Simulation summary

[PBE+D3] Se (selenium) (space group C2/m), at 0.5 GPa: Fermi velocity averaged over the Fermi surface = 6.226 10⁵ m/s
[revPBE] barium aluminum tin oxide BaAl2SnO6 (space group I-42m): directionally averaged hole effective mass (harmonic mean) = 1.046 mₑ
[PBE] mercury zinc oxide HgZnO2 (space group P3m1), at 10 GPa: atomic volume = 13.7 Å³/atom
[PBE] willemite-II silicon nitride, +3% biaxial strain in the (001) plane, other dimensions held: energy relative to the unstrained structure = 29.04 meV per atom, direction-averaged in-plane stress σip (positive for tension) = 15.27 GPa